Simulation summary

According to r2SCAN, the (010) face of Er-124 (Cu4ErBa2O8) (outermost layer Ba, subsurface O and, on the other side, outermost layer Cu, subsurface 2 O) has a mean surface energy of 0.81 J/m² and a mean tensile surface stress averaged over directions of 1.3 N/m. At the r2SCAN level, the (110) tetragonal Fe5B3 surface in I4/mcm (outermost layer half a layer of B, subsurface 2 Fe and, on the other side, outermost layer half a layer of B, subsurface Fe4B2) shows a mean surface energy of 2.90 J/m² and a mean tensile surface stress averaged over directions of 3.4 N/m. According to r2SCAN, the (111) cubic SnNiTh surface in F-43m (outermost layer Sn, subsurface Ni and, on the other side, outermost layer Th, subsurface Ni) has a mean surface energy of 1.63 J/m², a filled surface states above valence top of 0.17 eV and a mean tensile surface stress averaged over directions of 1.3 N/m. According to r²SCAN+rVV10, the (010) orthorhombic HgCuSCl surface in Pmma (outermost layer HgS, subsurface CuCl and, on the other side, outermost layer CuCl, subsurface HgS) has a mean surface energy of 0.35 J/m² and a mean tensile surface stress averaged over directions of 0.3 N/m. According to r2SCAN, the (001) orthorhombic MoNbTa2B4 surface in Amm2 (outermost layer 2 Ta, subsurface 2 B and, on the other side, outermost layer NbMo, subsurface 2 B) has a mean surface energy of 3.66 J/m² and a mean tensile surface stress averaged over directions of 4.9 N/m. At the r2SCAN level, the (10-11) rhombohedral Sn2Co3Zr2 surface in R3m (outermost layer Zr, subsurface Co, Sn, Co, Zr and Co and, on the other side, outermost layer Sn, subsurface Co, Zr, Co, Sn and Co) shows a mean surface energy of 1.86 J/m² and a mean tensile surface stress averaged over directions of 1.5 N/m. According to r2SCAN, the (0001) surface of Mg4IrPdSi2 in P-6m2 (ending in Mg over IrSi and, on the other side, ending in Mg over PdSi) has a mean surface energy of 0.87 J/m² and a mean tensile surface stress averaged over directions of 1.0 N/m. According to r2SCAN, the (001) orthorhombic SnCu2SeS2 surface in Cmc21 (outermost layer 2 S, subsurface Se and, on the other side, outermost layer 2 Cu, subsurface Sn) has a mean surface energy of 0.32 J/m² and a mean tensile surface stress averaged over directions of 0.5 N/m. At the r2SCAN level, the (001) monoclinic IrInBa2O6 surface in C2/m (outermost layer BaO, subsurface 2 O and, on the other side, outermost layer In, subsurface O) shows a mean surface energy of 1.01 J/m² and a mean tensile surface stress averaged over directions of 1.1 N/m. At the r2SCAN level, the (10-13) magnetoplumbite-type strontium hexaaluminate surface (outermost layer half a layer of O, subsurface SrAl, O, Al, 2 O, 2 Al (out of 3 Al) and Al2O2 and, on the other side, outermost layer Al (out of 3 Al), subsurface half a layer of O and Al3O4) shows a mean surface energy of 2.29 J/m² and a mean tensile surface stress averaged over directions of -0.2 N/m. According to r2SCAN, the (10-11) hexagonal ordered V2Ga0.5Al0.5N surface in P-6m2 (outermost layer half a layer of N, subsurface Ga and, on the other side, outermost layer half a layer of N, subsurface Al) has a mean surface energy of 1.98 J/m² and a mean tensile surface stress averaged over directions of 1.4 N/m. At the r2SCAN level, the (001) surface of Sr2AgZn7 in P-4m2 (ending in Sr over Zn and 2 Zn and, on the other side, ending in Zn over AgZn) shows a mean surface energy of 0.96 J/m² and a mean tensile surface stress averaged over directions of 0.2 N/m. At the r2SCAN level, the (0001) hexagonal iron germanide surface in P6/mmm (outermost layer 2 Ge, subsurface Fe3Ge and, on the other side, outermost layer Fe3Ge, subsurface 2 Ge) shows a mean surface energy of 1.13 J/m² and a mean tensile surface stress averaged over directions of 2.4 N/m. At the r2SCAN level, the (010) monoclinic Rh2RuCoLa8 surface in P2/m (outermost layer half a layer of La2Rh, subsurface La2Co and, on the other side, outermost layer half a layer of La2Rh, subsurface La2Ru) shows a mean surface energy of 0.92 J/m² and a mean tensile surface stress averaged over directions of 0.7 N/m. According to r²SCAN+U, the (210) surface of cubic perovskite KMnF3 in Pm-3m (ending in MnF2 over KF and, on the other side, ending in KF over MnF2) has a mean surface energy of 0.68 J/m², a filled surface states above valence top of 0.38 eV, an empty surface states below conduction bottom of 1.38 eV and a mean tensile surface stress averaged over directions of 0.5 N/m. At the r2SCAN level, the (001) surface of Ca2Cu2Al3 in C2/m (ending in Al over Cu and, on the other side, ending in Cu over Ca) shows a mean surface energy of 1.17 J/m² and a mean tensile surface stress averaged over directions of 0.6 N/m.